Simulation summary

| Crystal | Case | Theory | Remark | Result |
|---|---|---|---|---|
| Cu self-diffusion along the Σ7 (321)[-111] symmetric tilt grain boundary in fcc Cu | - | PBEsol | the same calculation in r2SCAN missed its lab check | Cu vacancy migration energy along [-111] 0.59 eV; Cu vacancy migration energy along [1-45] 0.59 eV; activation energy for Cu self-interstitial migration along [-111] 0.79 eV; activation energy for Cu self-interstitial migration along [1-45] 0.88 eV |
| Cu self-diffusion along the coincidence interface of Cu(111) with Ti(0001) | matched at 4:3 surface cells, rotated by 30°, Ti strained by -0.6% and -0.6% | RPBE | the same calculation in r2SCAN missed its lab check; an idealized interface; metastable, as the host can rebuild around the defect | Cu vacancy migration energy along [-101] 0.17 eV; Cu vacancy migration energy along [1-21] 0.17 eV |
| Cu self-diffusion along the coincidence interface of Cu(001) with TiN(001) | surface cell ratio 13:9, misorientation 33.7°, ε1 = 1.5% and ε2 = 1.5% in TiN | PBEsol | the same calculation in r2SCAN missed its lab check; an idealized interface | Cu vacancy migration energy along [110] 0.48 eV; Cu vacancy migration energy along [-110] 0.48 eV; activation energy for Cu self-interstitial migration along [110] 0.67 eV; activation energy for Cu self-interstitial migration along [-110] 0.67 eV |
| Cu self-diffusion along the coincidence interface of Cu(111) with Si-terminated 3C-SiC(111) | matched at 13:9 surface cells, rotated by 13.9°, SiC strained by -1.4% and -1.4% | PBEsol | the same calculation in r2SCAN missed its lab check; an idealized interface | Cu vacancy migration energy along [-101] 0.67 eV; Cu vacancy migration energy along [1-21] 0.67 eV; activation energy for Cu self-interstitial migration along [-101] 0.67 eV; activation energy for Cu self-interstitial migration along [1-21] 0.67 eV |
| Cu self-diffusion along the coincidence interface of Cu(111) with W(110) | 10:8 lattice match, 5.3° rotation, strains of -0.3% and -2.3% in W | r²SCAN | this method missed its lab check; an idealized interface | Cu vacancy migration energy along [-101] 0.91 eV; Cu vacancy migration energy along [1-21] 0.78 eV; activation energy for Cu self-interstitial migration along [-101] 0.58 eV; activation energy for Cu self-interstitial migration along [1-21] 0.39 eV |